## β-Si3N4(0001) (NH2: 6.0 nm⁻², NH: 6.0 nm⁻²), band of the bend of NH bonded to Hf and Si (one mode per cell) at the reacting site after the step N-Hf(NH2)(NEtMe)2* + NH3 → N-Hf(NH2)2(NEtMe)* + HNEtMe (earlier: Hf(NEtMe)4 binds at N-H and loses NEtMe as HNEtMe, then NH3 replaces the grafted group's NEtMe with NH2, releasing HNEtMe), 1.5 nm² surface cell
GGA-PBEsol results
remark: not checked against measurements; the product may have lower forms
IIR per cell (E ⊥ surface): 98 km/mol

## reaction Si2H6* → 2 SiH3* on Si-terminated PtSi(011) (axes b < a < c) precovered with 15.8 Si per nm², supercell area of 1.58 nm²
harmonic transition-state theory on r2SCAN+rVV10//rev-vdW-DF2 results
remark: the same calculation in rev-vdW-DF2 missed its lab check on clean surfaces' barriers; the surface itself rearranges; the layer rearranges into a lower form than its reference; the search may have missed a lower arrangement of the layer
lg(k_rev/s⁻¹) at 300 °C, site-normalised, unit coverages: -9.7

## the aqueous cleavage of the Ta-O bond of TaO(OH)2-OTaO(OH)2 (a cluster model of Ta2O5) by HF with H3O⁺, 3 further explicit waters, etchant at 1 mol/L, its parts already together, a path on which the metal first binds the new group
LC-ωPBE-D3(BJ)/SMD//B3LYP-D4 results
remark: this method missed its lab check; includes the metal's uptake of water; the metal may hold too few waters; forms with a further bridge, which can be much lower, were left out
relative Gibbs energy of the post-reaction complex (25 °C, separated reactants as zero): -129.1 kJ/mol

## Al(CH3CH(CH2)CH3)(Cp)* → Al(Cp)* + CH3CH(CH2)CH3* on Al/Rh-terminated RhAl(110)
harmonic transition-state theory on RPBE//rev-vdW-DF2 results
remark: an adsorbate's ring lies on the surface, and has nearly left its metal
log10 kf(200 °C) in s⁻¹: 5.0
log10 kf(300 °C) in s⁻¹: 6.6
log10 kf(400 °C) in s⁻¹: 7.7